DFT results

r2SCAN predicts that Cs2Ag2GeS4 [Pccm] has a density of 4.35 g/cm³, an energy above competing phases of 24 meV/atom and a cohesive energy of 3.32 eV/atom.
r2SCAN predicts that Nb8AsSe [P4/nmm] has a density of 8.05 g/cm³, an energy above competing phases of 71 meV/atom, a cohesive energy of 6.00 eV/atom and a states at Fermi level of 0.82 per eV per atom.
r2SCAN gives tetragonal Sc4Ra5O11 [I4/mmm] a density of 7.18 g/cm³, an energy above competing phases of 23 meV/atom and a cohesive energy of 5.98 eV/atom.
r²SCAN+rVV10 predicts that tetragonal BeSbF5 [P4/n] has a density of 3.65 g/cm³, an energy above competing phases of 67 meV/atom and a cohesive energy of 4.47 eV/atom.
r2SCAN predicts that tetragonal Ga5CoHf [P4/nmm] has a density of 8.99 g/cm³, an energy above competing phases of 249 meV/atom, a cohesive energy of 3.71 eV/atom and a states at Fermi level of 0.35 per eV per atom.
r²SCAN+rVV10 predicts that delafossite copper gallium oxide has a density of 6.36 g/cm³, an energy above competing phases of -12 meV/atom and a cohesive energy of 4.77 eV/atom. When it is measured, the density is 6.034 g/cm³ (X-ray).
r²SCAN+rVV10 gives hexagonal niobium arsenide [P-6m2] a density of 7.98 g/cm³, an energy above competing phases of 6 meV/atom, a cohesive energy of 5.73 eV/atom and a states at Fermi level of 0.17 per eV per atom. Experimentally, NbAs (tetragonal, I41md) has a density of 7.93 g/cm³.
r2SCAN predicts that tetragonal PtSrP [I4_1md] has a density of 8.12 g/cm³, an energy above competing phases of 34 meV/atom, a cohesive energy of 4.84 eV/atom and a states at Fermi level of 0.37 per eV per atom.
r²SCAN+rVV10 predicts that delafossite copper aluminum oxide [R-3m] has a density of 5.18 g/cm³, an energy above competing phases of -25 meV/atom and a cohesive energy of 5.72 eV/atom. In experiments on it, the density is 5.104 g/cm³ (rhombohedral, X-ray).
r²SCAN+rVV10 gives tetragonal RuBaP [P4/mmm] (NM calculation) a density of 5.59 g/cm³, a cohesive energy of 5.08 eV/atom and a states at Fermi level of 0.614 per eV per atom.
r2SCAN gives tetragonal Rh9Sc3Ba2 [P4/mmm] a density of 7.97 g/cm³, an energy above competing phases of 292 meV/atom, a cohesive energy of 4.95 eV/atom and a states at Fermi level of 0.83 per eV per atom.
r²SCAN+rVV10 gives Ba11Te9F4 [R-3m] a density of 5.04 g/cm³, an energy above competing phases of 124 meV/atom and a cohesive energy of 4.61 eV/atom.
r²SCAN+rVV10 predicts that orthorhombic gadolinium oxychloride [Pmmn] has a density of 5.20 g/cm³, an energy above competing phases of 147 meV/atom and a cohesive energy of 6.14 eV/atom.
r²SCAN+rVV10 predicts that Ba4PdTe5 [Immm] has a density of 5.49 g/cm³, an energy above competing phases of 94 meV/atom, a cohesive energy of 4.26 eV/atom and a states at Fermi level of 0.28 per eV per atom.
r2SCAN gives tetragonal Sc2Sr3O6 [I4/mmm] a density of 4.51 g/cm³, an energy above competing phases of 35 meV/atom and a cohesive energy of 6.14 eV/atom.
r²SCAN+rVV10 gives orthorhombic RhLaGe [Pmmn] (NM calculation) a density of 8.02 g/cm³, a cohesive energy of 5.66 eV/atom and a states at Fermi level of 0.465 per eV per atom.
r2SCAN gives tetragonal HgMgGeS4 [I-4] a density of 4.31 g/cm³, an energy above competing phases of 46 meV/atom and a cohesive energy of 3.25 eV/atom.
r²SCAN+rVV10 gives monoclinic Pb2TlO2Br3 [C2/m] a density of 7.45 g/cm³, an energy above competing phases of 18 meV/atom and a cohesive energy of 3.33 eV/atom.
r²SCAN+rVV10 gives monoclinic AgTl3O2F4 [P2_1/m] a density of 9.06 g/cm³ and a cohesive energy of 3.36 eV/atom.
r²SCAN+rVV10 gives monoclinic Y8Ca3N9H2 [C2/m] a density of 4.89 g/cm³, a cohesive energy of 5.71 eV/atom and a states at Fermi level of 0.207 per eV per atom.
r²SCAN+D4 gives 1T-platinum disulfide [P-3m1] a density of 7.58 g/cm³ and an energy above competing phases of -87 meV/atom. As measured, it has a density of 7.83 g/cm³.
r2SCAN predicts that tetragonal HgCs2F4 [I4/mmm] has a density of 5.73 g/cm³ and an energy above competing phases of -10 meV/atom.
r2SCAN predicts that monoclinic Ir2W [C2/c] has a density of 21.47 g/cm³, a cohesive energy of 7.65 eV/atom and a states at Fermi level of 0.894 per eV per atom.
r2SCAN predicts that pretulite (scandium phosphate) has a density of 3.69 g/cm³, an energy above competing phases of -152 meV/atom and a cohesive energy of 6.29 eV/atom. In experiments on it, the density is 3.7 g/cm³ (tetragonal).
rev-vdW-DF2 predicts that rhombohedral Pb2CaI6 [R-3m] has a density of 5.38 g/cm³ and an energy above competing phases of 2 meV/atom.
r2SCAN gives monoclinic AlGaPd2 [P2_1] a density of 8.84 g/cm³, an energy above competing phases of 0 meV/atom, a cohesive energy of 4.45 eV/atom and a states at Fermi level of 0.26 per eV per atom.
r2SCAN predicts that monoclinic Ta3AgO8 [C2/c] has a density of 8.65 g/cm³ and an energy above competing phases of 12 meV/atom.
PBE gives Ba2Ir [P-3m1] a density of 5.79 g/cm³, a cohesive energy of 3.81 eV/atom and a states at Fermi level of 0.80 per eV per atom.
r²SCAN+rVV10 gives CrB-type vanadium monoboride a density of 5.74 g/cm³, an energy above competing phases of -57 meV/atom, a cohesive energy of 6.55 eV/atom and a states at Fermi level of 0.28 per eV per atom. Measurements on VB (Cmcm) find a density of 5.44 g/cm³ (CrB type, pycnometry).
r²SCAN+rVV10 gives tetragonal Ba2TeF2 [I4/mmm] a density of 5.54 g/cm³, an energy above competing phases of -20 meV/atom and a cohesive energy of 5.14 eV/atom.
r2SCAN predicts that orthorhombic Ir2RuSrB2 [Cmmm] (NM calculation) has a density of 12.08 g/cm³, a cohesive energy of 6.26 eV/atom and a states at Fermi level of 0.41 per eV per atom.
PBEsol gives trigonal Sc2O2Se [P-3m1] a density of 4.76 g/cm³.